Q: What does a calculation of the electrons' pair interaction (RPA screening on LDA's bands) give for MgHoGe (P-62m, hexagonal)?
A: The Coulomb parameter μ is 0.58.

Task: estimate the a calculation of the electrons' pair interaction (RPA screening on LDA's bands) result for MoLa2N3 (Immm, orthorhombic).
Answer: Coulomb parameter μ 0.31

Q: What does a calculation of the electrons' pair interaction (RPA screening on LDA's bands) give for Al2V5C3 (R-3m, rhombohedral)?
A: The Coulomb parameter μ is 0.29.

Q: What does a calculation of the electrons' pair interaction (RPA screening on LDA's bands) give for ScZr (P-6m2)?
A: The Coulomb parameter μ is 0.51.